DFT results

## MnSnF6 [P-1], Mg substituting for Mn, 1 in 4
HSE06 hybrid DFT results
calculated largest energy gap near the Fermi level: 4.096 eV
calculated electronic gap between occupied and empty levels: 4.096 eV
net magnetic moment of the simulation cell (spin only): 5 μ_B
highest spin moment of any atom: 4.468 μ_B

## double perovskite strontium aluminum tantalate, Ir_Ta, 1 in 4
HSE06 hybrid DFT results
calculated largest energy gap near the Fermi level: 2.728 eV
calculated electronic gap between occupied and empty levels: 1.407 eV
net magnetic moment of the simulation cell (spin only): 2 μ_B
highest spin moment of any atom: 1.199 μ_B

## CaAg2Se2 [P-3m1], Bi_Ca, 1 in 6
r2SCAN meta-GGA results
calculated largest energy gap near the Fermi level: 1.294 eV
calculated electronic gap between occupied and empty levels: 0.000 eV

## NaCuZrTe3 [Pnma], Se substituting for Te (next to 2 Na and 3 Zr), 1 in 24
HSE06 hybrid DFT results
calculated largest energy gap near the Fermi level: 0.586 eV
calculated electronic gap between occupied and empty levels: 0.586 eV

## Zn3S2Se [P-4m2], Bi_Se, 1 in 8
DD-RSH-CAM results
remark: doubtful
calculated largest energy gap near the Fermi level: 0.824 eV
net magnetic moment of the simulation cell (spin only): 1 μ_B

## Cs2NaLi3As2 [Pm]
HSE06 hybrid DFT results
calculated largest energy gap near the Fermi level: 1.136 eV
calculated electronic gap between occupied and empty levels: 1.136 eV

## PdSe6Cl2 [P21/c], P_Se (site 1 of 3), 1 in 24
HSE06 hybrid DFT results
calculated largest energy gap near the Fermi level: 1.277 eV
calculated electronic gap between occupied and empty levels: 1.277 eV
net magnetic moment of the simulation cell (spin only): 1 μ_B
highest spin moment of any atom: 0.344 μ_B

## Ba2AlSbO6 [Fm-3m]
GGA-PBEsol results
calculated largest energy gap near the Fermi level: 1.532 eV
calculated electronic gap between occupied and empty levels: 1.532 eV

## Ga7N3As4 [R3], O_N, 1 in 6
r²SCAN+D3(BJ) results
calculated largest energy gap near the Fermi level: 0.541 eV
calculated electronic gap between occupied and empty levels: 0.000 eV

## Ga4Al11SiP4Sb12 [Cm]
BEEF-vdW results
calculated largest energy gap near the Fermi level: 0.392 eV
calculated electronic gap between occupied and empty levels: 0.000 eV

## Ag2TeS2Se [Cmc21], P substituting for Se, 1 in 4
HSE06 hybrid DFT results
calculated largest energy gap near the Fermi level: 1.378 eV
calculated electronic gap between occupied and empty levels: 0.000 eV

## RbYIn2Cl6 [R3]
GGA-PBEsol results
calculated largest energy gap near the Fermi level: 3.468 eV
calculated electronic gap between occupied and empty levels: 3.468 eV